Simulation summary

## ordered CdS₀.₈₇₅Se₀.₁₂₅ (P3m1, No. 156), neutral antisite selenium on the sulfur sublattice (Se_S) (site 1 of 7), 48-atom cell, from the pure elements
r2SCAN meta-GGA results
E_form: 0.13 eV

## RbAlSbH (R3m, No. 160), neutral vacant antimony site (Va_Sb), 32-atom cell, from the pure elements
GAM results
remark: doubtful: it includes the strain energy of another functional's geometry
E_form: 2.98 eV

## InGa₅N₄As₂ (Cm, No. 8), neutral vacant nitrogen site (Va_N) (site 2 of 4), 36-atom cell, from the pure elements
mBEEF results
remark: doubtful: it includes the strain energy of another functional's geometry
E_form: 2.20 eV

## Fe₁₄CoNi (Cmmm, No. 65), neutral vacant iron site (Va_Fe) (site 2 of 6), 32-atom cell, from the pure elements
r2SCAN meta-GGA results
E_form: 2.15 eV

## CrPd₁₄Ga (P4/mmm, No. 123), neutral vacant palladium site (Va_Pd) (site 2 of 5), 32-atom cell, from the pure elements
PET-OMat-S (machine-learned potential) results
E_form: 1.18 eV

## Ba₂RuH₆ (Fm3̄m, No. 225), neutral vacant ruthenium site (Va_Ru), 36-atom cell, from the pure elements
SCAN+rVV10 results
E_form: 6.42 eV

## HfTiMoCo (F4̄3m, No. 216), neutral antisite hafnium on the cobalt sublattice (Hf_Co), 32-atom cell, from the pure elements
DFT (PBEsol) results
E_form: 1.20 eV

## LaPt₂ZnSi (P4/nmm, No. 129), neutral interstitial carbon (Cᵢ), 30-atom cell, from the pure elements
r2SCAN meta-GGA results
E_form: 1.38 eV

## Nb₂Mo₄IrAl (Pm, No. 6), neutral antisite niobium on the iridium sublattice (Nb_Ir), 32-atom cell, from the pure elements
r2SCAN meta-GGA results
E_form: 1.13 eV

## In₁₀Sn₄Bi (I4/m, No. 87), neutral vacant indium site (Va_In) (10-fold site), 30-atom cell, from the pure elements
HSE06 hybrid DFT results
remark: doubtful: it includes the strain energy of another functional's geometry
E_form: -0.18 eV

## Hf₂MoPd (Fm3̄m, No. 225), neutral antisite palladium on the molybdenum sublattice (Pd_Mo), 32-atom cell, from the pure elements
PET-MAD-S 1.6 (machine-learned potential) results
E_form: -1.56 eV

## ordered Ge₀.₇₅Si₀.₂₅C (P6̄m2, No. 187), neutral vacant germanium site (Va_Ge) (site 2 of 2), 32-atom cell, from the pure elements
r²SCAN+rVV10 results
E_form: 5.01 eV

## Hf₂Zr₂TiS₁₀ (Cm, No. 8), neutral antisite titanium on the zirconium sublattice (Ti_Zr) (site 2 of 2), 30-atom cell, from the pure elements
rev-vdW-DF2 results
E_form: 0.82 eV

## Pt3Pd13 (Amm2), neutral Pd vacancy (site 4 of 7), 32-atom cell, Pd-rich
MACE-MPA-0 (machine-learned potential) results
E_form: 1.26 eV

## HgGa₂Se₃Te (P1, No. 1), neutral antisite selenium on the mercury sublattice (Se_Hg), 35-atom cell, from the pure elements
r2SCAN meta-GGA results
E_form: 1.75 eV

## LaCu₂O₄ (I4₁/a, No. 88), neutral vacant oxygen site (Va_O), 28-atom cell, from the pure elements
r²SCAN+D4 results
remark: doubtful: it includes the strain energy of another functional's geometry
E_form: 2.52 eV

## ScTaC₂ (Pmmn, No. 59), neutral vacant carbon site (Va_C) (next to 4 Sc and 2 Ta), 32-atom cell, from the pure elements
r2SCAN meta-GGA results
E_form: 0.86 eV

## IrPd₂Te₆ (P3̄1m, No. 162), neutral vacant tellurium site (Va_Te), 27-atom cell, from the pure elements
PET-MAD-S 1.6 (machine-learned potential) results
E_form: 1.73 eV

## Ga₅AlAs₅Sb (Pm, No. 6), neutral interstitial fluorine (Fᵢ), 24-atom cell, from the pure elements
r2SCAN meta-GGA results
E_form: -2.50 eV

## Sc₃ZnGa₂ (P4/mmm, No. 123), neutral antisite gallium on the zinc sublattice (Ga_Zn), 24-atom cell, from the pure elements
MS-B86bl results
remark: doubtful: it includes the strain energy of another functional's geometry
E_form: -0.46 eV

## In₂GaBSb₄ (Pmm2, No. 25), neutral vacant gallium site (Va_Ga), 32-atom cell, from the pure elements
DFT-LDA results
remark: doubtful: it includes the strain energy of another functional's geometry
E_form: 1.87 eV

## CaMn7O12 (Im-3), neutral Mn vacancy (6-fold site), 40-atom cell, from the pure elements
HSE06 hybrid DFT results
remark: not the ground state; doubtful: it includes the strain energy of another functional's geometry
E_form: 4.88 eV

## WSe₆ICl₆ (P1̄, No. 2), neutral antisite chlorine on the selenium sublattice (Cl_Se) (site 3 of 3), 28-atom cell, from the pure elements
rMS-RPBEl results
remark: doubtful: it includes the strain energy of another functional's geometry
E_form: -0.04 eV

## Hf3MnIr2 (P4/mmm), neutral Ir-on-Mn antisite, 24-atom cell, from the pure elements
DFT (PBEsol) results
remark: doubtful
E_form: -0.91 eV

## MnCo₂Sn (P4/mmm, No. 123), neutral antisite tin on the manganese sublattice (Sn_Mn), 32-atom cell, from the pure elements
r2SCAN meta-GGA results
E_form: 0.81 eV

## Sr₃PtIn₃Sn₂ (P31m, No. 157), neutral vacant indium site (Va_In), 27-atom cell, from the pure elements
r²SCAN+rVV10 results
remark: doubtful: it includes the strain energy of another functional's geometry
E_form: 1.57 eV

## Ti2PdAl8 (P4/mmm), neutral Al vacancy (site 1 of 3), 44-atom cell, from the pure elements
SevenNet-l3i5 (machine-learned potential) results
E_form: 1.43 eV

## LaNi₃Zn₂ (P6/mmm, No. 191), neutral antisite zinc on the lanthanum sublattice (Zn_La), 36-atom cell, from the pure elements
r2SCAN meta-GGA results
E_form: 0.95 eV

## BaSrNCl (R3m, No. 160), neutral interstitial oxygen (Oᵢ), 28-atom cell, from the pure elements
MACE-MPA-0 (machine-learned potential) results
E_form: -2.32 eV

## ScCr₂Pd₉ (P4/mmm, No. 123), neutral antisite chromium on the palladium sublattice (Cr_Pd) (site 3 of 4), 48-atom cell, from the pure elements
MACE-MPA-0 (machine-learned potential) results
remark: not the ground state
E_form: 0.70 eV

## Ti₆BP₂ (P6̄2m, No. 189), neutral vacant phosphorus site (Va_P), 27-atom cell, from the pure elements
r²SCAN+D3(BJ)-ATM results
E_form: 5.39 eV

## ScZrIrAg (F4̄3m, No. 216), neutral vacant zirconium site (Va_Zr), 32-atom cell, from the pure elements
r²SCAN+SOC results
remark: doubtful: it includes the strain energy of another functional's geometry
E_form: 1.00 eV